Calculated properties

r2SCAN+rVV10 with HSE06 band edges predicts that Fm-3m PbTe(100) on I4/mmm Li2CN2(101) (remark: this method missed its lab check) has a conduction-band edge of PbTe above that of Li2CN2 of -3.51 eV.

r2SCAN+rVV10 with HSE06 band edges predicts that R-3m KHoS2(10-14) on Fm-3m PbSe(110) (remark: 4f levels left out; this method missed its lab check) has a conduction-band edge of KHoS2 above that of PbSe of 1.73 eV.

r2SCAN+rVV10 with HSE06 band edges gives a GeTe(110) (Fm-3m)/LaInO3(001) (Pnma) stack (remark: this method missed its lab check) a conduction-band edge of GeTe above that of LaInO3 of -1.22 eV.

r2SCAN+rVV10 with HSE06 band edges predicts that an OsAl2(001) (I4/mmm)/BiF3(010) (Pnma) stack (remark: this method missed its lab check) has a conduction-band edge of OsAl2 above that of BiF3 of 0.72 eV.

r2SCAN+rVV10 with HSE06 band edges gives a BiNbO4(010) (Pnna)/Ge2ON2(110) (Cmc2_1) stack (remark: this method missed its lab check) a conduction-band edge of BiNbO4 above that of Ge2ON2 of -0.31 eV.

HSE06 hybrid DFT gives an AlInP2(112) (P-4m2) [zincblende (110)]/SiGe(110) (F-43m) stack, lattice match 2 (remark: not checked against measurements) a conduction-band edge of AlInP2 above that of SiGe of 0.28 eV.

r2SCAN+rVV10 with HSE06 band edges predicts that a KCl(100) (Fm-3m)/GeSb2Te4(0001) (R-3m) stack (remark: this method missed its lab check) has a conduction-band edge of KCl above that of GeSb2Te4 of 3.67 eV.

r2SCAN+rVV10 with HSE06 band edges gives a BiOF(001) (P4/nmm)/CdCN2(01-12) (R-3m) stack (remark: this method missed its lab check) a conduction-band edge of BiOF above that of CdCN2 of -1.59 eV.